Crystal	Symmetry	System	Functional	Average isomer shift relative to InSb [mm/s]
orthorhombic SrZnSb$_{2}$	Pnma	antimony-121 Mössbauer spectra	r2SCAN+rVV10	-0.16
monoclinic ZrTiRh$_{2}$Sb$_{2}$	Pm	antimony-121 Mössbauer spectra	r2SCAN meta-GGA	2.53
orthorhombic Rb$_{2}$BaInSb$_{2}$	Pmc2$_{1}$	antimony-121 Mössbauer spectra	r2SCAN+rVV10	0.28
triclinic RbSb$_{2}$Se$_{4}$	P$\bar{1}$	antimony-121 Mössbauer spectra	r2SCAN+rVV10	-4.97
Hf2Zr8MnSb5	I422	121Sb Mössbauer spectrum	r2SCAN meta-GGA	2.35
monoclinic Y$_{6}$Bi$_{2}$Sb$_{3}$Te	C2/m	antimony-121 Mössbauer spectra	r2SCAN+rVV10	1.60
monoclinic KThSb$_{2}$Se$_{6}$	P2$_{1}$/c	antimony-121 Mössbauer spectra	r2SCAN+rVV10	-6.06
monoclinic Ba$_{2}$SrSn$_{2}$Sb$_{4}$	C2/m	antimony-121 Mössbauer spectra	r2SCAN+rVV10	-0.49
rhombohedral ordered In$_{0.5}$Al$_{0.5}$Sb	R3m	antimony-121 Mössbauer spectra	r2SCAN+rVV10	0.96
monoclinic Ti$_{2}$CoRhSb$_{2}$	Pm	antimony-121 Mössbauer spectra	r2SCAN meta-GGA	2.80
CsSb2F11	P21/c	121Sb Mössbauer spectrum	r2SCAN meta-GGA	9.67
monoclinic Na$_{3}$CuSb$_{3}$	C2/m	antimony-121 Mössbauer spectra	r2SCAN+rVV10	-0.23